DFT results

optB88-vdW//rev-vdW-DF2 gives Ti(CH2) adsorbed on Si/Ti-terminated Ti5Si3(0001) (remark: the same calculation in rev-vdW-DF2 missed its lab check; the program warned about an electronic state) a formation energy (reference species: Ti(s), CH₄(g), H₂(g)) of 0.32 eV. transition-state theory on PBEsol gives a single Hf adatom at an A step (with a square microfacet) of Ru(0001) (remark: the same calculation in r2SCAN+rVV10 missed its lab check on barriers) a single-path rate of adatom descent at the step via the hopping mechanism at 25 °C of 0.015 s⁻¹, a single-path rate of adatom descent at the step via the hopping mechanism at 100 °C of 10 s⁻¹, a single-path rate of adatom descent at the step via the hopping mechanism at 250 °C of 17000 s⁻¹ and a single-path rate of adatom descent at the step via the hopping mechanism at 400 °C of 1e+06 s⁻¹.